DFT results

Compound	Space group	System	Method	Remark	Substitution energy [eV]
CdHg2Se3	P3m1	Ag substituting for Hg (site 1 of 2), 1 in 8	MACE-MPA-0 (machine-learned potential)	-	0.2
Al2CS	R3m	P substituting for C, under -3.6% of biaxial strain in the (0001) plane (on the ordered crystal's own axes), 1 in 7	DFT-PBEsol	doubtful: it includes the strain energy of another functional's geometry	-0.1
ordered Hg₀.₅Zn₀.₅S	Cm, monoclinic	Br substitutional on S (Br_S) (site 3 of 6), 1 in every 18 substituted	TPSS	doubtful: it includes the strain energy of another functional's geometry	0.5
LaRu₂Al₂B	P4/mmm, tetragonal	Mn substitutional on Ru (Mn_Ru), 1 in every 8 substituted	rev-vdW-DF2	doubtful: it includes the strain energy of another functional's geometry	0.9